Calculated properties

formula & space group & case & functional & result \\
\hline
Sc10Sn3Sb3 & P31m & Al substituting for Sb, 1 in 9 & rev-vdW-DF2 & density of electronic states g(E) within roughly 0.4 eV on either side of the Fermi level 0.841 states/eV per atom \\
rhombohedral AsIn4N2P & R3m, #160 & substitutional sulfur impurity at the nitrogen site (site 2 of 2), 1 out of 8 & r2SCAN+SOC & density of electronic states g(E) within roughly 0.4 eV on either side of the Fermi level 0.096 states/eV per atom \\
tetragonal MgNbPt2 & P4/mmm, #123 & neutral niobium monovacancy, 32 atoms per supercell & DFT (PBEsol) & density of electronic states g(E) within roughly 0.4 eV on either side of the Fermi level 0.486 states/eV per atom \\
tetragonal Ni9TiZn2 & P4/mmm, #123 & - & DFT (r2SCAN) & density of electronic states g(E) within roughly 0.4 eV on either side of the Fermi level 0.722 states/eV per atom; spin polarization ratio near the Fermi energy -54.02 %; maximum local spin moment 0.513 μB \\